DFT results

MACE-MPA-0 (machine-learned potential) gives Ni2GeSi (space group Pmc21, orthorhombic) (+2% (010) biaxial strain) a strain-induced change in total energy of 6.477 meV atom⁻¹ and an average in-plane stress (σxx + σyy)/2 (tensile > 0) of 3.904 GPa.
HSE06 hybrid DFT gives RbAlPBr (space group Cc, monoclinic) (biaxially strained by +1.5% in the (100) plane, cell otherwise fixed) a calculated Eg of 2.83 eV.
GGA-PBEsol gives Ga3AlAs4 (space group Fmm2, orthorhombic) an E − E(Pmm2 ordering) of 0.426 meV atom⁻¹.
GGA-PBE gives SrFeCO2 (space group P4/mmm, tetragonal) a magnetic moment per atom of 0.34 μB per atom.
GGA-PBEsol predicts that YScGaN3 (space group Imm2) has a hole effective mass (harmonic mean over directions) of 0.564 m₀.
MACE-MPA-0 (machine-learned potential) predicts that Hf2NbCr2N5 (space group R3m, rhombohedral) (-1% (0001) biaxial strain) has a strain-induced change in total energy of 2.616 meV atom⁻¹ and an average in-plane stress (σxx + σyy)/2 (tensile > 0) of -4.058 GPa.
GGA-PBEsol predicts that B2 AgF (-1% (001) biaxial strain) (remark: doubtful) has a density of states N(E) averaged over approximately EF ± 0.2 eV of 0.148 states/eV per atom.
GGA-PBEsol predicts that LaKO2 (space group P63/mmc, hexagonal) (under 1.5 GPa pressure) has a unit-cell edge length a of 3.718 Å, a c lattice constant of 14.21 Å, a mass per unit volume of 4.098 g/cm3, a mean nearest-neighbour (NN) spacing of 2.424 Å, a shortest La nearest-neighbour distance of 2.426 Å and a longest La bond length in the first coordination shell of 2.426 Å. Measurements on LaKO2 (α-NaFeO2 type, R-3m) at ambient pressure find a density of 4.72 g/cm³ (X-ray density).
GGA-PBEsol gives EuLi2Ag3 (space group Cmmm, orthorhombic) a maximum spin magnetic moment on a single atom of 6.590 Bohr magnetons.
SCAN predicts that MnFe2Ni (space group P3m1, trigonal) (remark: doubtful: it includes the strain energy of another functional's geometry) has a formation energy per atom of 0.27 eV atom⁻¹.
r2SCAN meta-GGA gives SnCd3Se3Te (space group Pmmm, orthorhombic) (remark: doubtful: it includes the strain energy of another functional's geometry) a formation energy per atom of -0.50 eV atom⁻¹.
SevenNet-l3i5 (machine-learned potential) gives Pb2SSe (space group P4/mmm, tetragonal) a relative total energy (R-3m phase taken as zero) of 6.58 meV atom⁻¹.